Simulation summary

B3LYP-D4/C-PCM predicts that the first transition state in the aqueous cleavage of the Si-O bond of C8H24O4Si4 (SMILES C[Si]1(C)O[Si](C)(C)O[Si:1](C)(C)[O:2][Si](C)(C)O1, between its mapped atoms) by acid hydrolysis with H3O⁺ (3 further explicit waters, etchant at 1 mol/L, associative path; at this point: Si-O forms and H transfer) (remark: a structure keeps a stray imaginary mode) has a Si–O distance to the leaving group of 1.849 Å, a magnitude of the imaginary frequency ν‡ of 92 cm⁻¹, a bond-forming Si–O distance of 2.343 Å and an entering group–reaction centre–leaving group angle of 178 degrees.

B3LYP-D4/C-PCM predicts that the third transition state in the aqueous cleavage of the Si-O bond of Si(OH)2F-OSi(OH)3 (a cluster model of SiO2) by H3PO4 (3 further explicit waters, etchant at 1 mol/L, associative path; at this point: Si-O breaks) has a Si–O distance to the leaving group of 2.288 Å and a magnitude of the imaginary frequency ν‡ of 104 cm⁻¹.

B3LYP-D4/C-PCM predicts that the second transition state in the aqueous cleavage of the Si-O bond of Si(OH)3-OSiH3 (a cluster model of SiO2) by OH⁻ with N(CH3)4⁺ (3 further explicit waters, etchant at 1 mol/L, its parts already together, associative path; at this point: Si-O breaks) has a Si–O distance to the leaving group of 2.292 Å and a magnitude of the imaginary frequency ν‡ of 197 cm⁻¹.

B3LYP-D4/C-PCM predicts that the second transition state in the aqueous cleavage of the Si-O bond of Si(CH=CH2)(OH)2-OSiH3 (a cluster model of a low-k film or a silane's monolayer) by acid hydrolysis with H3O⁺ (3 further explicit waters, etchant at 1 mol/L, associative path; at this point: Si-O breaks and H transfer) (remark: a structure keeps a stray imaginary mode) has a Si–O distance to the leaving group of 2.045 Å and a magnitude of the imaginary frequency ν‡ of 496 cm⁻¹.

B3LYP-D4/C-PCM gives the second intermediate in the aqueous cleavage of the Si-O bond of Si(OSiH3)F2-OSiH3 (a cluster model of SiO2) by water (helped by NH4⁺) (3 further explicit waters, etchant at 1 mol/L, associative path; at this point: adduct) a Si–O distance to the leaving group of 1.655 Å.

ωB97X-D3(BJ) predicts that gaseous Si(OEt)⁻ (triplet, anion of: ethoxosilicon) has a Si–O interatomic distance of 1.741 Å.

B3LYP-D4/C-PCM predicts that the second intermediate in the aqueous cleavage of the Si-O bond of Si(OH)2(O⁻)-OSiH3 (a cluster model of SiO2 in an alkali) by water (helped by H3PO4) (3 further explicit waters, etchant at 1 mol/L, associative path; at this point: adduct) has a Si–O distance to the leaving group of 1.799 Å.

B3LYP-D4/C-PCM gives the first intermediate in the aqueous cleavage of the Si-O bond of Si(OSi(OH)3)F2-OSi(OH)3 (a cluster model of SiO2) by F⁻ (3 further explicit waters, etchant at 1 mol/L, associative path; at this point: adduct) a Si–O distance to the leaving group of 1.649 Å.